| crystal | space group | system | functional | substitution energy [eV] |
|---|---|---|---|---|
| Rb3OI | Pm-3m | Br dopant on an I site, substituted fraction x = 1/7 | r2SCAN meta-GGA | -0.3 |